Simulation summary

| crystal | space group | functional | remark | largest atomic moment [μB] | magnetisation [T] | size of the spin polarisation at Fermi level [%] | lead of parallel spins over the best other order [meV per magnetic atom] |
|---|---|---|---|---|---|---|---|
| O3-NaTiO2 | R-3m | DFT-PBE | - | 0.17 | 0.00 | 0.0 | -1 |
| tetragonal TmZrSb | I4/mmm | DFT-r2SCAN | 4f moments left out; the magnetic order is undecided | 0.04 | 0.03 | 13 | 0.0 |
| GdCu | Pm-3m | DFT-r2SCAN | - | 7.19 | 0.00 | 0.0 | -52 |
| 6R-TaSe2 | R3m | r2SCAN+rVV10 | - | 0.35 | 0.06 | 26 | 5 |